{"formula": "amorphous In-Ga-Zn-O (In:Ga:Zn = 10:1:1)", "case": "O atom (neighbours In at 2.09 Å (which has 5 O), In at 2.13 Å (4 O), Zn at 2.17 Å (4 O), In at 2.39 Å (5 O); 1.39 Å from the defect) at an O vacancy (charge +2; the missing O was bonded to 4 In; nearest metals In at 2.1 Å, In at 2.4 Å, In at 2.6 Å, In at 2.6 Å and Zn at 3.4 Å)", "xc": "LAK on r2SCAN geometries", "remark": "such values missed their lab check; a learned potential made the glass", "¹⁷O C_Q [MHz]": 2.18, "quadrupolar asymmetry parameter ηQ": 0.55}
{"formula": "cubic Al2LiPt", "sg": "#225", "case": "crystal structure from r2SCAN", "xc": "r2SCAN + spin-orbit coupling + Boltzmann transport with a constant relaxation time", "remark": "the same calculation in r2SCAN missed its lab check on Hall coefficients for a constant mean free path", "initial slope dρ_H/dB of the ordinary Hall resistivity at 295 K (negative if electron-like) [×10⁻¹⁰ m³/C]": 1.87}
{"formula": "β-Ga2O3", "sg": "#12", "case": "As-on-O substitution (As_O), charge +2, spin 1/2, on the O site with 3 Ga at a mean 1.91 Å, about C1 symmetry, nucleus: Ga with 5 O at 1.91 to 2.07 Å and 1 As at 2.48 Å, 2.48 Å from the atom with the most spin", "xc": "DD-PBE0 on HSE06 geometries", "remark": "this charge is never the stable one; the isotropic part lacks core polarization", "isotropic hf interaction constant a of ⁶⁹Ga [MHz]": 211, "⁶⁹Ga anisotropic hyperfine parameter b (A∥ = a + 2b) [MHz]": 18.7}
{"formula": "O interstitial in amorphous In-Ga-O (In:Ga = 3:1)", "case": "at a site where it relaxes in charge state 0 to a peroxide ion, with O–In bonds of 2.13, 2.32 and 2.38 Å on one O and 2.14 and 2.15 Å on the other", "xc": "HSE06", "remark": "a learned potential made the glass; not checked against measurements, and a related check on crystals missed; one site in one model; includes a lasting rearrangement of the glass", "transition level (0/2-) above Ev [eV]": 1.40}
{"formula": "homogeneous gas-phase silylation step Co(CH2CHCH2)(CO)3 + Si2H6 → Co(SiH3)(CO)3 + SiH3CH2CHCH2", "xc": "ωB97M-V//ωB97X-D3(BJ)", "ratio of the Eckart tunneling-corrected to the uncorrected rate constant for the highest TS at 100 °C": 1, "ratio of the Eckart tunneling-corrected to the uncorrected rate constant for the highest TS at 200 °C": 1, "ratio of the Eckart tunneling-corrected to the uncorrected rate constant for the highest TS at 300 °C": 1, "ratio of the Eckart tunneling-corrected to the uncorrected rate constant for the highest TS at 400 °C": 1}
{"formula": "amorphous InGaZnO4 with 6.9 OH per nm²", "case": "Hf atom (in C6H18HfN3; bonded to 3 N, and to 2 O of the surface) of the adsorbed product of the step O-H* + Hf(NMe2)4 → O-Hf(NMe2)3* + HNMe2, coverage 0.86 per nm²", "xc": "r2SCAN+rVV10", "remark": "one small patch, and a learned potential made the glass; the surface is metastable, as it has a lower form; the product may have lower forms", "shortest Hf–N bond [Å]": 2.05, "longest Hf-N bond distance [Å]": 2.28, "distance from Hf to the nearest surface O atom [Å]": 1.91, "maximum Hf–O bond distance to the substrate [Å]": 2.21, "height z (z = 0 at the top heavy atom of the adsorbate-free surface) [Å]": 0.6}
{"formula": "amorphous In-Ga-Zn oxide (In:Ga:Zn = 3:1:1)", "case": "O atom (bonded to 3 In and 1 Ga; 3.61 Å from the defect) at an O vacancy holding one H (charge -1; as H on metal; the missing O was bonded to 3 In; nearest metals In at 1.8 Å, In at 1.9 Å, In at 2.1 Å, Ga at 3.5 Å and In at 3.7 Å)", "xc": "r2SCAN", "remark": "not checked against measurements; a learned potential made the glass; it may ionize in a larger cell; metals trap two of the electrons, and in HSE06 such forms are almost never as stable as charge +1; without the cell's charged background, about 0.2 eV higher per unit of positive charge; with the core hole its sign may differ", "initial-state O 1s core-level binding energy shift relative to the O average in the defect-free film [eV]": 0.13, "initial-state O 1s core-level binding energy shift relative to the same atom in the defect-free structure [eV]": -0.17}
{"formula": "R-stacked bilayer MoS2 sliding from the AbA BcB to the AbA CaC configuration", "case": "-2% in-plane biaxial strain, sites labeled bottom to top, uppercase for anions and lowercase for cations", "xc": "optB86b-vdW", "remark": "the same calculation in r2SCAN+rVV10 missed its lab check; sensitive to the choice of valence shells", "shear domain-wall width w from the Frenkel-Kontorova (FK) model [nm]": 4.28}
{"formula": "gas-phase dissociative electron attachment e⁻ + InMe(NH2) → InMe⁻ + NH2", "xc": "ωB97M-V//ωB97X-D3(BJ)", "remark": "not checked against measurements", "thermodynamic energy threshold E_thr at 0 K [eV]": 1.54}
{"formula": "reaction AlH2Br(a) → AlH2(a) + Br(a) on Al-terminated γ-TiAl(110)", "xc": "harmonic transition-state theory on optB88-vdW//rev-vdW-DF2", "remark": "the same calculation in rev-vdW-DF2 missed its lab check on barriers; a bond is so stretched that an adsorbate may be little more than its pieces", "log10 of the rate constant of the forward reaction in s⁻¹ at 200 °C": 8.1, "log10 of the rate constant of the forward reaction in s⁻¹ at 300 °C": 9.0, "log10 of the rate constant of the forward reaction in s⁻¹ at 400 °C": 9.5}
{"formula": "AgAuZn2", "sg": "Fm-3m", "xc": "RPBE + Boltzmann transport with electron-phonon scattering", "remark": "the same calculation in r2SCAN missed its lab check on Hall coefficients for a constant mean free path", "initial slope dρ_H/dB of the ordinary Hall resistivity at 295 K (negative if electron-like) [×10⁻¹⁰ m³/C]": 0.455, "μ_Hall (T = 295 K, e-ph scattering only) [cm2/V·s]": 5.3}
{"formula": "β-Si3N4(0001) (NH2: 6.0 nm⁻², NH: 6.0 nm⁻²)", "case": "etch step (*N)2(*NH)Si(OH) + HF(g) → (*N)(*NH)SiF(OH) + *NH (HF breaking the Si-N back bond (to *N)), 1.50 nm² supercell", "xc": "transition-state theory on HSE06-D3(BJ)//r2SCAN+rVV10 with a CCSD(T) cluster correction", "remark": "r2SCAN+rVV10 missed its lab check on barriers; a higher saddle may lie on the way", "log10 of the rate of passage through the TS in s⁻¹ per free site from the gas-phase reactant at 1 Torr and 250 °C": -12.4, "log10 of the rate of passage through the TS in s⁻¹ per free site from the gas-phase reactant at 1 Torr and 600 °C": -6.5, "log₁₀ of the surface reaction rate constant k (s⁻¹) from the adsorbed state at 25 °C": -24.2, "log₁₀ of the surface reaction rate constant k (s⁻¹) from the adsorbed state at 250 °C": -8.5, "log₁₀ of the surface reaction rate constant k (s⁻¹) from the adsorbed state at 600 °C": -0.1}
{"formula": "dissociative attachment process e + CoCl2(OH) → Cl + CoCl(OH)⁻ in the gas phase", "xc": "r2SCAN-D4//ωB97X-D3(BJ)", "remark": "not checked against measurements", "thermodynamic energy threshold E_thr at 0 K [eV]": 0.76}
{"formula": "SiBr3N(CH3)2 on the Si-terminated (10-12) surface of TaSi2", "xc": "rev-vdW-DF2", "vibrational zero-point energy change accompanying adsorption [eV]": 0.02, "sum of net atomic Bader charges over the adsorbate [e]": 0.01, "adsorbate-induced work function change, one adsorbate per 1.53 nm² [eV]": -0.35, "ω_max of the adsorbate (harmonic) [cm-1]": 3031}
{"formula": "(110) surface of ZnF2", "case": "reaction Zn* + 2 F* + H2(g) → Zn vacancy + ZnHF(g) + HF(g) at a top Zn atom (originally bonded to 5 F), surface unit cell of 1.65 nm²", "xc": "RPBE//r2SCAN+rVV10", "remark": "r2SCAN+rVV10 missed its lab check on which materials etch", "energy change of the overall reaction per etched atom [eV]": 2.00}
{"formula": "gas-phase reaction W(iPr)Cl5 → WCl5 + iPr", "xc": "a collision-limit estimate on ωB97M(2)//PBE0-D3(BJ)", "remark": "not checked against measurements; spin-orbit coupling is treated only roughly", "common logarithm of an upper bound on the high-pressure-limit rate constant in s⁻¹ at 200 °C": 9.5, "common logarithm of an upper bound on the high-pressure-limit rate constant in s⁻¹ at 300 °C": 11.2, "common logarithm of an upper bound on the high-pressure-limit rate constant in s⁻¹ at 400 °C": 12.4}
{"formula": "polar Pca2₁ phase of Hf0.5Zr0.5O2 with 12.5 cat.% La and 12.5 cat.% Ta", "case": "fully relaxed, single Hf12Zr12La4Ta4O64 SQS", "xc": "r2SCAN+rVV10", "remark": "the polar phase is strongly distorted", "volume per cation site [Å3]": 35.33, "mean polar off-site displacement of the anion sublattice from fluorite [Å]": 0.172}
{"formula": "bare TiN(100) surface", "case": "reaction [C6H13S]* + Ru(tmm)(CO)3 → [C6H13S]Ru(tmm)(CO)2* + CO (Ru(tmm)(CO)3 = tricarbonyl(trimethylenemethane)ruthenium) at a full inhibitor layer of hexanethiol (bound by HexSH → C6H13S* + ½ H2; 5.6 per nm²), in-plane cell area 1.78 nm², pressure of the gas 10 Pa", "xc": "transition-state theory on r2SCAN+rVV10", "remark": "not checked against measurements; from a constrained structure, not a true saddle; its electronic state is in doubt; the final products' energy is unknown; with estimated vibrations", "lg(r_net / s⁻¹) per site, competing pathways excluded, T = 150 °C": -79.6, "lg(r_net / s⁻¹) per site, competing pathways excluded, T = 250 °C": -64.8, "lg(r_net / s⁻¹) per site, competing pathways excluded, T = 350 °C": -54.8}
{"formula": "CH3NH2 on Si-terminated RhSi(011) (MnP prototype, axes b < a < c)", "xc": "detailed balance with unit sticking on r2SCAN+rVV10//rev-vdW-DF2", "remark": "the same calculation in rev-vdW-DF2 missed its lab check on binding energies", "log10 k_des (s⁻¹) at 200 °C": 0.4, "log10 k_des (s⁻¹) at 300 °C": 3.2, "log10 k_des (s⁻¹) at 400 °C": 5.1}
{"formula": "amorphous ternary oxide containing indium and gallium in a mole ratio of 1 to 1", "case": "Ga atom (bonded to 4 O; 2.44 Å from the defect) at interstitial H (charge -1; as a hydroxyl; nearest metals Ga at 2.4 Å, Ga at 2.4 Å, Ga at 2.6 Å, In at 2.9 Å and In at 3.1 Å)", "xc": "r2SCAN", "remark": "such values missed their lab check; a learned potential made the glass; it may ionize in a larger cell; metals trap two of the electrons, and in HSE06 such forms are almost never as stable as charge +1; includes a lasting rearrangement of the glass", "⁷¹Ga quadrupole coupling constant (C_Q) [MHz]": -25.9, "quadrupolar asymmetry parameter ηQ": 0.53}
{"formula": "reaction Mo((CH3)3CN)2(N(CH3)2)2* → Mo((CH3)3CN)2(CH3NCH2)(N(CH3)2)* + H* on Mo(110) precovered with 1.7 N(CH3)2 per nm²", "case": "1.75 nm² surface supercell", "xc": "rev-vdW-DF2", "remark": "this method missed its lab check on clean surfaces' barriers", "activation barrier relative to the adsorbed reactant [eV]": 0.49, "Ea,app (from the gas-phase reactant) [eV]": -3.59, "change in transition-state energy from the clean surface, with both energies relative to the gas [eV]": 0.67}
{"formula": "amorphous SiO2 with 4.1 OH per nm²", "case": "etch step (*O)3SiF + CF4(g) → (*O)2SiF2 + *OCF3 (CF4 breaking the Si-O back bond), at the Si that starts bonded to F at 1.56, O at 1.61, O at 1.62 and O at 1.63 Å, whose 1.63 Å bond breaks, 1.45 nm² cell", "xc": "r2SCAN+rVV10", "remark": "one patch of a glass that a learned potential made; one site of one small amorphous model; the surface is metastable, as it has a lower form", "interatomic distance between the newly bonded Si and F atoms in the product [Å]": 1.58, "interatomic distance between the newly bonded O and C atoms in the product [Å]": 1.34}
{"formula": "amorphous In-Ga-Zn-O (In:Ga:Zn = 4:1:1)", "case": "O atom (neighbours In at 2.06 Å (which has 6 O), In at 2.07 Å (5 O), In at 2.18 Å (6 O)), quenched, defect-free, sample ID 1", "xc": "HSE06 ΔSCF on r2SCAN geometries", "remark": "not checked against measurements; a learned potential made the glass", "ΔBE(O 1s) relative to the O mean in the defect-free film [eV]": -0.13}
{"formula": "third transition state in the aqueous cleavage of the Si-O bond of Si(CH3)(OH)2-OSiH3 (a cluster model of a low-k organosilicate) by HF with H3O⁺", "case": "3 further explicit waters, etchant at 1 mol/L, its parts already together, associative path; at this point: Si-O breaks and H transfer", "xc": "ωB97M-V/SMD//B3LYP-D4", "Wiberg bond order (WBO) of the silicon–oxygen bond to the leaving group": 0.30, "intrinsic atomic orbital (IAO) charge on the Si center [e]": 1.85, "IAO atomic charge on the departing O atom [e]": -0.84}
{"formula": "cubic NiSi2", "sg": "#225", "case": "1/2[1-10](111) slip, narrowly spaced planes, interplanar spacing 0.78 Å", "xc": "PBEsol on r2SCAN geometries", "remark": "not checked against measurements", "γus (normal relaxation only) [mJ/m²]": 2332}
{"formula": "BN", "sg": "F-43m", "case": "Co migration by the interstitial mechanism, path: the lowest for long-range travel, charge 0", "xc": "PBEsol", "remark": "a rival form or path lies close; not checked against measurements", "volume of migration, defined as +∂Em/∂p [Å3]": -0.9, "dE_m/dε for in-plane biaxial strain, (001) plane (ε > 0 in tension, min. over orientations) [meV/%]": 12, "biaxial strain sensitivity of the activation energy for migration, (001) plane, tension positive, signed maximum over orientations [meV/%]": 71, "min. dE_m/dε over orientations (uniaxial stress ∥ [110], tensile ε > 0) [meV/%]": -99, "max. dE_m/dε over orientations (uniaxial stress ∥ [110], tensile ε > 0) [meV/%]": 171}
{"formula": "wurtzite GaN with Be on 12.5% of the cation sites and Sn on 12.5% of the cation sites", "case": "stress-free, one quasi-random Ga36Be6Sn6N48 cell", "xc": "r2SCAN", "remark": "not checked against measurements", "unit-cell edge length a [Å]": 3.185, "unit-cell dimension along the c axis [Å]": 5.171}
{"formula": "the gas-phase reaction WCl5(NH2Me) → WCl5 + MeNH2", "xc": "a collision-limit estimate on ωB97M-V//PBE0-D3(BJ)", "remark": "not checked against measurements; spin-orbit coupling is treated only roughly", "common logarithm of an upper bound on the high-pressure-limit rate constant in s⁻¹ at 200 °C": 3.8, "common logarithm of an upper bound on the high-pressure-limit rate constant in s⁻¹ at 300 °C": 6.3, "common logarithm of an upper bound on the high-pressure-limit rate constant in s⁻¹ at 400 °C": 8.0}
{"formula": "slab model of the orthorhombic Pca21 Hf0.5Zr0.5O2 (101) surface (free-standing, 8 cation layers)", "case": "c as the polar axis, Hf layers alternating with Zr layers, 37 Å² surface cell with 3 H2O added to each side and 1 H⁺ removed from the positive side and placed on the negative side", "xc": "r2SCAN on r2SCAN+rVV10 geometries", "remark": "not checked against measurements; some molecules are loosely bound and turn easily; sensitive to the arrangement of H", "vacuum level on the side the polarization points toward minus that on the opposite side [eV]": -0.42}
{"formula": "gas-phase reaction CH2CHCHCCH2 → CH2CHCHCCH + H", "xc": "ωB97M(2)//PBE0-D3(BJ)", "molar enthalpy of reaction at 298 K [kJ mol⁻¹]": 349.6}
{"formula": "surface reaction IrF5* + AlH3F* ⟶ IrHF5* + AlH2F* on the Al/Ir-terminated IrAl(110) slab", "xc": "harmonic transition-state theory on rev-vdW-DF2", "remark": "this method missed its lab check on barriers; only an estimate, as no saddle converged", "log10 of the forward rate constant in site⁻¹ s⁻¹ at 200 °C and unit coverages": 0.8, "log10 of the forward rate constant in site⁻¹ s⁻¹ at 300 °C and unit coverages": 2.9, "log10 of the forward rate constant in site⁻¹ s⁻¹ at 400 °C and unit coverages": 4.3}
{"formula": "gas-phase protolysis Pt(MeCp)(CH3)3 + CH3OH → Pt(CH3O)(MeCp)(CH3)2 + CH4", "xc": "ωB97M-V//ωB97X-D3(BJ)", "ratio of the Eckart tunneling-corrected to the uncorrected rate constant for the highest TS at 100 °C": 4, "ratio of the Eckart tunneling-corrected to the uncorrected rate constant for the highest TS at 200 °C": 2.2, "ratio of the Eckart tunneling-corrected to the uncorrected rate constant for the highest TS at 300 °C": 1.7, "ratio of the Eckart tunneling-corrected to the uncorrected rate constant for the highest TS at 400 °C": 1.4}